Simulation summary

r2SCAN run on V2CrNiIr2Al2 in No. 115 finished: interband ε_2 averaged over 800–2500 nm = 29
r²SCAN+rVV10 run on Cs4TlBi3 in Pmm2 finished: N(E_F) with SOC = 0.28 per eV per atom